First-principles data

According to RPBE//rev-vdW-DF2, H/RuAl(100) (adatom, Al-terminated surface, preadsorbed PF3 at 1.9 nm⁻²) (lateral cell area: 1.07 nm²) (remark: the same calculation in rev-vdW-DF2 missed its lab check on clean surfaces) has a formation energy relative to H2(g) of -0.14 eV and an adsorption energy difference from the bare surface (positive if weaker) of 0.02 eV.

At the optB88-vdW//rev-vdW-DF2 level, SiIN(C(CH3)(NCH3))(CH3) on the Ni/Si-terminated (010) surface of NiSi (axes b < a < c) (remark: the same calculation in rev-vdW-DF2 missed its lab check) shows a ΔEf (references: CH4(g), NH3(g), SiH4(g), HI(g), H2(g)) of 0.74 eV.

According to optB88-vdW//rev-vdW-DF2, adsorbed Al(CH3) on Al-terminated NiAl(100) (remark: the same calculation in rev-vdW-DF2 missed its lab check) has a formation energy, ΔE_form, using solid Al, CH4 gas and H2 gas as references of -0.69 eV.

At the optB88-vdW//rev-vdW-DF2 level, NH2 adsorbed on the Mo(321) surface with 1.8 preadsorbed acetylacetonate ligands per nm² (1.67 nm² cell, acac: acetylacetonate) (remark: the same calculation in rev-vdW-DF2 missed its lab check on clean surfaces; the layer has a lower arrangement that the search missed) shows a formation energy relative to NH3(g) and H2(g) of -1.70 eV.

At the HISS level, oxygen interstitial in a-Ga2O3 (site whose q = 0 relaxed structure is a peroxide, Ga–O distances 1.97 and 1.98 Å to one O and 1.94 and 1.95 Å to its partner, n-type limit with EF at the CBM, ½O2 reservoir) (remark: a learned potential made the glass; not checked against measurements, and a related check on crystals missed; one site in one model; includes a lasting rearrangement of the glass) shows an E^f (q = -2) of -3.26 eV.

According to HSE, H interstitial near the interface of SiO2 on both c-plane faces of 4H-SiC (model no. 3) (3.1 Å into the amorphous SiO2 from interface 1, the Si face, (0001), of 4H-SiC against SiO2, bonded to 1 O at charge +1, bonded to 1 Si at charge -1, Fermi level at the VBM of 4H-SiC, against H2 molecules) (remark: one site in one model; its rebonding leaves an atom further out short of a bond; the defect moves or rebonds away from this site; not checked against measurements) has a defect formation energy E_f for q = 0 of 1.62 eV.

At the r²SCAN+rVV10//rev-vdW-DF2 level, Al(CH3)Br adsorbed on Al-terminated D023-ZrAl3(110) (remark: the same calculation in rev-vdW-DF2 missed its lab check) shows an energy of formation from Al(s), HBr(g), CH4(g) and H2(g) of -1.73 eV.

At the optB88-vdW//rev-vdW-DF2 level, additional O adatom on Al/Co-terminated CoAl(110) already covered with 13.2 O per nm² (lateral cell area: 0.91 nm²) (remark: the same calculation in rev-vdW-DF2 missed its lab check on clean surfaces; the surface itself rearranges; the layer rearranges into a higher form than its reference, and a lower one may exist; an adsorbed state may be short-lived; may include a further rebuilding of the surface) shows a formation energy relative to H2O(g) and H2(g) of 0.24 eV and an adsorption energy difference from the bare surface (positive if weaker) of 1.16 eV.